Relaxed structures from a DFT study of C on N's site next to Ca on Al's site in AlN (P63mc)

They can include metastable forms, forms that only their symmetry keeps from distorting, and reference structures, such as a clean host or a free molecule. Many lattices were held, and may come from another functional. Learned potentials proposed many of the starting structures, and made any amorphous part.

A supercell with the defect (79 Al, 1 C, 1 Ca and 79 N atoms, charge +1, net moment 1 μB), relaxed in HSE06:
160
Lattice="-12.4285 0 0 6.2142 -5.3817 9.9579 -1.5536 13.4542 0" pbc="T T T"
Al -12.431 1.788 0.012
Al -9.315 1.781 0
Al -6.216 1.791 0.002
Al -3.109 1.8 0.012
Al -10.875 4.43 0.005
Al -1.554 4.483 0.001
Al -12.472 7.201 0.002
Al -4.657 9.867 0.002
Al -1.557 9.874 0.008
Al -12.427 12.56 0.007
Al -9.319 12.558 0.001
Al -6.21 12.566 0.003
Al -3.109 12.562 0.009
N -8.972 7.378 1.771
N -10.877 -0.905 1.902
N -7.759 -0.916 1.901
N -4.652 -0.882 1.9
N -1.572 -0.895 1.903
N -9.296 1.732 1.896
N -0.025 1.742 1.905
N -6.214 1.784 1.902
N -3.114 1.799 1.908
N -10.873 4.254 1.851
N -7.775 4.477 1.902
N -4.668 4.48 1.904
N -1.557 4.484 1.907
N -6.181 7.188 1.88
N -3.149 7.183 1.892
N -0.191 7.293 1.85
N -10.878 9.86 1.9
N -7.728 9.907 1.886
N -4.663 9.874 1.898
N -1.588 9.914 1.899
Al -10.876 0.886 2.485
Al -7.753 0.871 2.494
Al -4.657 0.904 2.498
Al -1.575 0.885 2.497
Al -9.316 3.511 2.477
Al -0.014 3.532 2.474
Al -6.211 3.568 2.491
Al -3.109 3.587 2.495
Al -7.639 6.237 2.509
Ca -10.791 6.324 2.512
Al -4.65 6.268 2.487
Al -1.599 6.294 2.472
Al -6.198 8.979 2.487
Al -3.114 8.976 2.482
Al -0.056 9.014 2.477
Al -9.28 9.11 2.507
Al -10.881 11.669 2.489
Al -7.746 11.693 2.494
Al -4.664 11.662 2.493
Al -1.57 11.685 2.49
N -9.32 -1.797 4.387
N -6.203 -1.783 4.392
N -3.117 -1.796 4.394
N -0.009 -1.779 4.389
N -7.754 0.881 4.394
N -4.661 0.901 4.399
N -1.575 0.886 4.401
N 1.554 0.888 4.389
N -9.307 3.548 4.385
N -0.026 3.544 4.384
N -6.222 3.584 4.392
N -3.114 3.586 4.398
N -7.746 6.28 4.386
N -4.671 6.274 4.384
N -1.595 6.28 4.382
N -9.301 9.002 4.385
N -6.215 8.967 4.386
N -3.114 8.972 4.388
N -0.023 9.004 4.385
C 1.558 6.273 4.816
Al -7.766 -0.905 4.981
Al -4.656 -0.886 4.993
Al -1.565 -0.902 4.979
Al 1.552 -0.903 4.978
Al -9.309 1.758 4.977
Al -6.213 1.788 4.989
Al -3.115 1.794 4.991
Al -0.014 1.758 4.971
Al 1.542 4.315 5.021
Al -7.776 4.471 4.985
Al -4.668 4.482 4.975
Al -1.556 4.482 4.967
Al -6.19 7.183 4.99
Al -3.137 7.18 4.977
Al -0.147 7.258 5.021
Al -7.741 9.896 4.989
Al -4.662 9.869 4.98
Al -1.577 9.894 4.978
Al 1.544 9.872 4.986
Al -9.184 7.267 5.067
N -6.212 -3.589 6.879
N -3.109 -3.594 6.876
N -0.001 -3.589 6.878
N 3.11 -3.588 6.88
N -7.769 -0.904 6.875
N -4.66 -0.893 6.897
N -1.553 -0.908 6.873
N 1.554 -0.903 6.877
N -6.21 1.791 6.895
N -3.11 1.793 6.906
N 0.006 1.79 6.87
N 3.11 1.79 6.875
N -7.77 4.488 6.878
N -4.666 4.493 6.87
N -1.547 4.49 6.868
N 1.557 4.472 6.909
N -9.301 7.189 6.932
N -6.214 7.177 6.882
N -3.109 7.175 6.875
N -0.003 7.183 6.904
Al -1.541 0.883 7.442
Al -3.109 3.606 7.44
Al -6.218 -1.793 7.472
Al -3.103 -1.801 7.467
Al 0.001 -1.795 7.47
Al 3.108 -1.79 7.473
Al -7.769 0.888 7.466
Al -4.666 0.894 7.498
Al 1.558 0.89 7.462
Al -6.212 3.592 7.464
Al -0.016 3.576 7.473
Al 3.127 3.573 7.483
Al -7.745 6.268 7.498
Al -4.66 6.281 7.473
Al -1.569 6.272 7.476
Al 1.558 6.278 7.489
Al -6.213 8.972 7.478
Al -3.108 8.97 7.469
Al 0.002 8.995 7.484
Al 3.109 8.999 7.5
N -1.525 0.884 9.337
N -3.099 3.623 9.336
N -4.662 -4.485 9.373
N -1.548 -4.49 9.365
N 1.557 -4.48 9.373
N 4.654 -4.481 9.381
N -6.228 -1.804 9.359
N -3.092 -1.808 9.356
N 0.003 -1.798 9.371
N 3.105 -1.795 9.371
N -4.652 0.902 9.446
N 1.559 0.891 9.359
N 4.65 0.888 9.354
N -6.216 3.608 9.354
N 0.001 3.588 9.366
N 3.11 3.587 9.373
N -7.768 6.285 9.38
N -4.659 6.284 9.371
N -1.547 6.289 9.365
N 1.553 6.28 9.373
Al -3.058 1.824 9.823
Al -1.552 -0.906 9.946
Al 0.017 1.791 9.935
Al -4.664 4.49 9.946
Al -1.541 4.501 9.942
Al 1.554 -0.9 9.956
Al 3.105 1.79 9.955

A supercell with the defect (79 Al, 1 C, 1 Ca and 79 N atoms, charge +1, net moment 3 μB), relaxed in HSE06:
160
Lattice="-12.4285 0 0 6.2142 -5.3817 9.9579 -1.5536 13.4542 0" pbc="T T T"
Al -6.219 1.797 0.003
Al -9.326 7.179 0.008
Al -6.226 7.173 0.013
Al -10.878 9.873 0.011
Al -4.662 9.876 0.024
Al -1.555 9.873 0.005
Al -9.324 12.567 0.016
Al -6.216 12.57 0.017
Al -3.106 12.557 0.01
N -3.171 7.203 1.847
N -10.873 -0.907 1.898
N -7.773 -0.89 1.91
N -4.665 -0.895 1.909
N -1.554 -0.9 1.908
N -9.323 1.794 1.896
N -6.219 1.796 1.902
N -3.112 1.77 1.879
N 0.004 1.76 1.865
N -10.849 4.5 1.863
N -7.771 4.488 1.89
N -4.688 4.495 1.869
N -9.33 7.178 1.907
N -6.235 7.178 1.905
N 0.005 7.189 1.889
N -10.877 9.873 1.907
N -7.774 9.872 1.891
N -4.67 9.88 1.913
N -1.557 9.863 1.907
N -1.557 4.475 1.972
Al 0.058 3.552 2.342
Al -1.606 6.331 2.266
Al -10.865 0.88 2.475
Al -7.768 0.898 2.496
Al -4.672 0.891 2.497
Al -1.561 0.894 2.479
Al -3.184 3.548 2.474
Al -9.309 3.585 2.471
Al -6.228 3.588 2.488
Al -10.871 6.28 2.483
Al -7.779 6.277 2.485
Al -4.695 6.274 2.472
Al -9.32 8.977 2.482
Al -6.228 8.977 2.481
Al -3.124 8.989 2.48
Al 0.005 8.99 2.499
Al -10.87 11.664 2.494
Al -7.773 11.659 2.487
Al -4.67 11.671 2.494
Al -1.555 11.661 2.492
N 0.355 3.394 4.248
N -3.324 3.469 4.31
C -1.504 6.673 4.297
N -9.304 -1.777 4.393
N -6.224 -1.803 4.394
N -3.119 -1.777 4.394
N -0.003 -1.787 4.393
N -7.769 0.895 4.396
N -4.697 0.858 4.396
N -1.56 0.912 4.386
N 1.582 0.863 4.382
N -9.293 3.573 4.379
N -6.263 3.58 4.386
N -7.776 6.275 4.387
N -4.709 6.267 4.375
N 1.589 6.277 4.392
N -9.316 8.973 4.392
N -6.221 8.972 4.39
N -3.134 9.017 4.38
N 0.043 9.04 4.397
Ca -1.486 4.465 4.863
Al -7.758 -0.889 4.987
Al -4.681 -0.909 4.987
Al -1.563 -0.897 4.977
Al 1.565 -0.925 4.983
Al 0.03 1.672 5.006
Al -9.308 1.782 4.986
Al -6.224 1.792 4.981
Al -3.163 1.766 4.976
Al -7.761 4.491 4.987
Al -4.713 4.459 4.976
Al 1.68 4.519 5.021
Al -9.29 7.192 4.983
Al -6.245 7.18 4.976
Al -3.277 7.264 4.983
Al 0.164 7.294 5.05
Al -7.769 9.87 4.983
Al -4.689 9.898 4.978
Al -1.552 9.873 4.981
Al 1.59 9.907 4.989
N -6.213 -3.587 6.888
N -3.107 -3.586 6.874
N 0.001 -3.587 6.876
N 3.115 -3.577 6.888
N -7.766 -0.891 6.896
N -4.667 -0.9 6.892
N -1.556 -0.889 6.873
N 1.553 -0.898 6.88
N -6.224 1.797 6.891
N -3.114 1.797 6.879
N -0.005 1.802 6.877
N 3.104 1.796 6.891
N -7.774 4.491 6.882
N -4.667 4.484 6.879
N 1.552 4.491 6.889
N -9.318 7.176 6.88
N -6.213 7.174 6.875
N -3.106 7.175 6.86
N 0.026 7.194 6.917
N -1.544 4.492 7.082
Al -6.217 -1.795 7.477
Al -3.106 -1.792 7.463
Al -0.007 -1.792 7.463
Al 3.109 -1.788 7.477
Al -7.769 0.898 7.48
Al -4.663 0.901 7.461
Al -1.568 0.903 7.472
Al 1.547 0.894 7.467
Al -6.217 3.594 7.47
Al -3.111 3.592 7.501
Al 0.002 3.59 7.532
Al 3.111 3.593 7.479
Al -7.765 6.282 7.477
Al -4.665 6.268 7.473
Al -1.544 6.29 7.511
Al 1.566 6.284 7.504
Al -6.21 8.967 7.464
Al -3.105 8.98 7.47
Al 0.003 8.993 7.488
Al 3.108 8.969 7.469
N -4.653 -4.491 9.36
N -1.556 -4.482 9.364
N 1.549 -4.475 9.374
N 4.657 -4.492 9.362
N -6.219 -1.796 9.395
N -3.104 -1.796 9.358
N -0.009 -1.796 9.357
N 3.104 -1.792 9.381
N -4.664 0.903 9.361
N -1.562 0.901 9.368
N 1.533 0.895 9.352
N 4.649 0.898 9.409
N -6.22 3.599 9.369
N -3.13 3.581 9.399
N 0.02 3.579 9.414
N 3.103 3.605 9.367
N -7.768 6.282 9.374
N -4.656 6.282 9.368
N -1.556 6.312 9.401
N 1.553 6.283 9.389
Al -6.212 -3.614 9.929
Al -4.644 -0.888 9.925
Al -1.555 -0.894 9.95
Al 1.535 -0.896 9.941
Al -6.202 1.811 9.929
Al 3.065 1.814 9.915
Al -1.56 4.493 9.931
Al -3.106 -3.588 9.951
Al 3.104 -3.597 9.951
Al 4.649 -0.91 9.956
Al -6.21 7.172 9.957
